Calculated properties

Task: estimate the PBE+U result for MgCoF4 in No. 65.
Answer: maximum local spin moment 2.708 μB

Q: What does r²SCAN give for WTi2ReS8 in No. 187?
A: The maximum local spin moment is 0.565 μB.